Calculated properties

- single O atom adsorbed on a suspended 2H-WSe2 monolayer: r²SCAN+rVV10 (remark: the same atoms are lower as another defect; not checked against measurements) formation energy for charge state q = 0, with O2 gas as the source 0.44 eV
- TiSi2(131) surface step SiClN(CH3)2(ad) → SiN(CH3)2(ad) + Cl(ad) (Strukturbericht C54, Si/Ti-terminated, cell edges a < b < c): harmonic transition-state theory on r²SCAN+rVV10//rev-vdW-DF2 (remark: the same calculation in rev-vdW-DF2 missed its lab check on barriers; no saddle, as the path falls straight to the products; a reactant or product has no intact minimum) log10 of the site-normalized backward rate constant in s⁻¹ at unit coverages, 300 °C 8.3
- wurtzite GaN doped with Sc (33.3% of all cation sites), with the dopants restricted to alternating c-planes, stress-free, Ga32Sc16N48 cell: PBEsol a-axis lattice parameter 3.294 Å, lattice constant c 5.231 Å
- wurtzite AlN with Y on 16.7% of the cation sites, stress-free, one quasi-random Al40Y8N48 cell, single domain: r²SCAN+rVV10 (remark: not checked against measurements) piezoelectric coefficient e33 1.79 C/m², piezoelectric coefficient e31 -0.74 C/m², piezoelectric coefficient e15 -0.40 C/m², e31,f -1.47 C/m²
- the gas-phase ion-pair formation e⁻ + SnH2(NHMe2) → SnH(NHMe2)⁺ + H⁻ + e⁻: r²SCAN-D4//ωB97X-D3(BJ) (remark: not checked against measurements) 0 K thermochemical threshold energy 8.06 eV
- polar o-HfO2 with 3.12% of the cations replaced by Ba and 1.56% of the O sites left vacant as compensation, (001) film at -2% biaxial strain, one quasi-random Hf31BaO63 cell, single domain, axis 1 the long one and 3 along the polarization as counted from fluorite: r²SCAN (remark: not checked against measurements) effective piezoelectric coefficient d33,f of a clamped film along the film normal -1.72 pm/V
- gaseous SiH(CH2)(CH3)2: ωB97X-D3(BJ) molecular dipole moment 0.62 D
- gas-phase dissociation Pt(O2CH)2⁻ (rearranged) → Pt(O2CH) + O2CH⁻: ωB97M-V//ωB97X-D3(BJ) (remark: not checked against measurements) D(0 K) 3.06 eV
- amorphous oxide with a metal composition of In:Ga:Zn = 3:1:2, O atom (bonded to 3 In and 1 Zn; 3.20 Å from the defect) at an O vacancy (charge +2; the missing O was bonded to 1 In and 2 Zn; nearest metals Zn at 2.2 Å, In at 2.6 Å, Zn at 2.9 Å, Zn at 3.2 Å and In at 3.2 Å): r²SCAN (remark: such values missed their lab check; a learned potential made the glass) nuclear quadrupole coupling constant C_Q of ¹⁷O 2.92 MHz, ηQ 0.50
- AlSb (aluminum antimonide) in F-43m, no. 216, 1/6[11-2](111) slip, in the glide set: LDA on r²SCAN geometries (remark: not checked against measurements) unstable stacking-fault energy, relaxed only along the normal 1127 mJ/m², generalized stacking fault energy (GSFE) at the end of the slip path, relaxed only normal to the fault plane 25.2 mJ/m²
- amorphous oxide with a metal composition of In:Ga:Zn = 1:1:2, O atom (bonded to 1 Ga and 2 Zn; to 1 Ga and 3 Zn without the defect; 2.92 Å from the defect) at an O vacancy (charge 0; the missing O was bonded to 1 In and 2 Zn; nearest metals In at 1.8 Å, Zn at 1.8 Å, Zn at 2.2 Å, Zn at 2.8 Å and In at 3.4 Å): LAK on r²SCAN geometries (remark: such values missed their lab check; a learned potential made the glass) nuclear quadrupole coupling constant C_Q of ¹⁷O 2.83 MHz
- Si(111) covered by 1 ML H (one per top Si atom), etch step (*Si)SiF3 + HF(g) + NH3(g) → *SiH + NH3(g) + SiF4(g) (HF breaking the last Si-Si back bond, with NH3 as the proton's relay; once the site has reacted with 2 HF), 1.15 nm² cell: r²SCAN+rVV10 (remark: not checked against measurements) coadsorption energy of the two molecules before reaction (negative = bound) -0.95 eV, reaction energy ΔE = E(separated products) − E(separated reactants) -1.73 eV, reaction energy before product desorption, relative to the separated reactants -2.16 eV, desorption energy (E_des) of both product molecules 0.43 eV